Calculated properties

[DFT (PBEsol)] wurtzite SZn, biaxially strained by -0.8% in the (0001) plane: lowest zone-center optical phonon frequency (negative if imaginary) = 69.62 cm-1, ε∞ (isotropic average) = 5.997 [experiment: unstrained SZn (phase not stated): electronic permittivity = 5.2]
[DFT (PBEsol)] Nb2MnB2 in P4/mbm, spins alternating (100) planes: D(E) averaged from about 0.2 eV below to about 0.2 eV above EF = 0.557 states/eV per atom, largest on-site spin moment = 0.489 μB, energy relative to the FM-initialized state = 1.48 meV per Mn atom
[Tersoff (force field)] Ge3Si in P3m1, +2.4% uniaxial strain along [1-100]: strain-induced change in total energy = 5.600 meV/atom, uniaxial normal stress (compression negative) = 3.404 GPa
[DFT (PBE)] trigonal Al3As2Sb in P3m1 (remark: doubtful): atomic volume = 25.7 A^3/atom